DFT results

wurtzite-stannite Cu2ZnSiSe4, point defect Cr_Si, sublattice concentration 1/4 by DD-PBE0 (remark: doubtful) => calculated largest eigenvalue gap in the neighborhood of the Fermi level 0.625 eV; vs measured: undoped Cu2ZnSiSe4 (wurtz-stannite, Pmn21): band gap 2.2 eV (300 K, indirect)
rocksaline MgMoN2, point defect Si_Mg, sublattice concentration 1/8 by r2SCAN => lattice parameter a 2.908 Å, unit-cell parameter c 10.47 Å, average distance from the dopant site to its 6 nearest neighbors 1.989 Å, relative variation of the volume per atom -0.567 %
TiNb4C4 (I4/m), (001) surface, 8.9 Å film by HSE06 (remark: doubtful: it includes the strain energy of another functional's geometry) => surface energy per unit area 1.90 J/m^2
C1 N1 Ta2 (11-20) (P-6m2), film 8.9 angstroms in thickness by LDA => near-Fermi-level density of states (DOS, window half-width ≈ 0.2 eV) 0.508 states/eV per atom
BaAg2InSn (Imm2) by SG4 => calculated band gap 0.00 eV
Hf2WTiO8 (hafnium tungsten titanium oxide) (Pm), point defect N_O (site 6 of 8), sublattice concentration 1/16 by PBEsol => near-Fermi-level density of states (DOS, window half-width ≈ 0.4 eV) 0.349 states/eV per atom, spin polarization near EF 17.59 %, total magnetic moment per cell 0.841 μ_B, maximum site-projected spin moment 0.276 μ_B
ordered Mg0.25Hg0.25Zn0.5Te (R3m), point defect Al_Zn (site 2 of 2), sublattice concentration 1/8 by PET-OMat-S (machine-learned potential) => substitutional energy 0.44 eV
CoGaGe (cobalt gallium germanide), (110) slab, approximately 10 Å thick, indexed in the ordered unit cell, with Fe on the outermost Co sites by PBEsol+DMFT => maximum long-time d-shell magnetic moment in the paramagnetic phase 1.371 μ_B, largest instantaneous d-shell magnetic moment 2.086 μ_B, quasiparticle mass enhancement 2.123
intermetallic Fe3Ni3Pd2 (Cmmm) by WC (remark: doubtful: it includes the strain energy of another functional's geometry) => excess enthalpy over a mechanical mixture of Cmmm Fe3Pd5 and Cmmm Fe3Ni5 33.02 meV per atom
RbAg3Se2 (P-3m1), neutral Se interstitial, 36-atom cell by RS-DDH (remark: doubtful: the run may have ended in a false, metastable or unconverged electronic or spin state) => calculated largest eigenvalue gap in the neighborhood of the Fermi level 1.790 eV, calculated occupied-unoccupied gap 0.000 eV, total magnetic moment per cell 0.500 μ_B, maximum site-projected spin moment 0.165 μ_B
MgSn2O3 (magnesium tin oxide) (Pmm2), freestanding sheet, 1-layer-thick film by HSE06+D3 (remark: doubtful) => VBM depth below vacuum 4.84 eV
Heusler TiCo2Al (Fm-3m), (110) surface, 6.1 Å film by WC => net magnetization 0.00 μB/atom